crystal & symmetry & case & functional & remark & result & lab value \\
\hline
ZrTiO4 & Pmn21 & (100) surface, 5.8 Å film & PBE+U & - & CBM depth below vacuum 2.9 eV & - \\
Co$_{4}$GeSi$_{3}$ & R3 & Ru$_{\mathrm{Co}}$ defect (next to 6 Co, 1 Ge and 6 Si), 1 in 16 & MACE-MPA-0 (machine-learned potential) & - & substitution energy E$_{sub}$ 0.1 eV & - \\
nickelous oxide & R$\bar{3}$m & F$_{\mathrm{i}}^{0}$ defect, 28-atom cell & PW91 & - & total spin magnetic moment of the cell 1 μB; largest atomic spin magnetic moment 1.357 μB & - \\
(0 1 0)-oriented ditantalum pentoxide surface & Cmmm & 13.1 Å film & HSE06@PBE & - & calculated band gap E$_{g}$ 2.8 eV & Ta2O5 (phase not stated): band gap 4.0 eV (n-type) \\
ZnCdS$_{2}$ & R3m & V$_{\mathrm{S}}^{0}$ defect (next to 4 Zn), 32-atom cell, from the pure elements & GGA-PBEsol & doubtful & E$_{f}$ 3.7 eV & - \\
(1 0 0)-oriented FeMgF$_{4}$ surface & Cmmm & 10.0 Å film & WC & doubtful: it includes the strain energy of another functional's geometry & γ$_{surf}$ 0.8 J/m^2 & - \\
PtCo$_{2}$Fe & C2/m & - & EAM (force field) & - & lowest optical phonon frequency at Γ (imaginary shown as negative) 101.2 cm⁻¹ & - \\
InGaSe2 & P4/nbm & - & PET-OMat-S (machine-learned potential) & - & E$_{form}$ -0.4 eV/atom & - \\